{"compound": "surface-hydroxylated m-HfO2(-111) (2.3 OH_t and 2.3 OH_br per nm²)", "system": "surface Hf atom (bonded to 7 O; 1.8 Å below the adsorbate-free surface's top heavy atom) beside reacted tBuCOOH (split into C5H9O2 (on Hf) and H (on O)), coverage = 0.76/nm2", "method": "r²SCAN on r²SCAN+rVV10 geometries", "remark": "other products may be lower", "Bader charge of Hf (ground state) [e]": 2.67, "Bader charge of Hf (with the core hole, counting its charge) [e]": 2.81}